First-principles data

When monoclinic CdZnMg2SeTe3 (Pm) is calculated with EV93, the hole mass (harmonic mean over directions) is 0.481 m_e.